MgSn2 [R32] by GGA-PBEsol → lattice constant a 5.680 Å, lattice constant c 15.83 Å
tantalum germanide TaGe [No. 198], Sn-on-Ge substitution, 1 in 16 by rMS-RPBEl → density of states within about 0.4 eV of the Fermi level 0.378 states/eV per atom
La5P4S (100) surface [No. 139], 8.4 Å film by HSE06 (remark: doubtful) → density of states within about 0.2 eV of the Fermi level 0.268 states/eV per atom
CrSi2 [Fddd], (010) surface, 9.5 Å film by LAK (remark: doubtful) → net magnetic moment 0.27 μB per atom